compound & symmetry & theory & me* [m₀] \\
\hline
CSiO4 & No. 173 & DFT (PBE) & 0.58 \\